Simulation summary

Compound	Space group	experiment	Theory	Remark	Energy of formation [eV/atom]
Ag3 Au1 Te2	R32	-	PET-OMAD-S+D3(BJ) (machine-learned potential)	-	0.2
Ca1 O4 Ti2	Cmcm	-	PBEsol	-	-3.1
Cu5 In1	P-62m	-	PBEsol	-	0.0
Fr2 Hg2 Li2 Se1 Te3	C2	-	r2SCAN	-	-0.9
Mo1 Ru1 Zr1	I4mm	-	r2SCAN	-	-0.1
Al1 Ga4 In1 P4 Sb2	P1	-	optB86b-vdW	doubtful: it includes the strain energy of another functional's geometry	-0.3
Bi2 Cd4 O1	I4/mmm	-	PBEsol	-	-0.1
Ge2 Si1 Sn2	R3m	-	optB88-vdW	doubtful: it includes the strain energy of another functional's geometry	0.1
Be1 Ge2 P4 Sn1	I-4	-	r²SCAN+D3(BJ)	doubtful: it includes the strain energy of another functional's geometry	0.0
GaBr2	C2/m	-	r²SCAN+D3(BJ)	-	-1.0
RbSnBr$_{3}$ (rubidium tin tribromide)	R-3c	-	HSE06	-	-1.3
Cl3 Li7 O2	I4/mmm	-	PBEsol	-	-1.9
Hf1 In2 N2	R-3m	-	rVV10	-	-0.6
Mg1 O5 Ti1 Zr1	Cmc2$_{1}$	-	r²SCAN+D3(BJ)-ATM	-	-3.4
I2 Se1 Sn3 Te1	Cm	-	r2SCAN	-	-0.5
In1 Nb3	Cmcm	-	LAK	doubtful: it includes the strain energy of another functional's geometry	-0.1
S2 Se2 Te3 Zn7	C2/m	-	MACE-MPA-0 (machine-learned potential)	-	-0.3
RbKPb2Sb2	P4mm	-	vdW-DF2	-	-0.4
Ge1 Mg3 O1	Imma	-	HSE06	-	-1.1
Al1 Ge1 Mo6	Pm-3	-	MS1	-	-0.2
Al1 Mo2	P-3m1	-	vdW-DF2	-	-0.2
HgCdSTe	R3m	-	PBEsol	-	-0.3
calcite (calcium carbonate)	-	formation enthalpy -1206.9 kJ/mol (calcite, 298 K)	SCAN+rVV10	-	-2.5
Fe3 Se4 V1	P-43m	-	r2SCAN	doubtful	-0.5
Fe2 Ni1 Pt5	I4/mmm	-	PBEsol	-	-0.2
Ce6Ga2ON	Fm-3m	-	r2SCAN	doubtful	-1.2
ZrSi (zirconium monosilicide)	Pm-3m	ZrSi (phase not stated): formation enthalpy -35.4 kcal/mol (298 K)	PET-OMAD-S (machine-learned potential)	-	-0.5
Cu1 Ga3 P2 Se2	P-4m2	-	r2SCAN	-	-0.5
Bi1 O1 Sb1 Se2	Cmc2$_{1}$	-	r²SCAN+D3(BJ)-ATM	doubtful: it includes the strain energy of another functional's geometry	-0.6
Bi3ScS3Te3	Pm	-	r²SCAN+D3(BJ)	-	-0.8
VCu3	Fm-3m	-	BLYP	-	0.2
O8 Sn3 Zn2	C2/m	-	MACE-MPA-0+D3(BJ) (machine-learned potential)	-	-1.7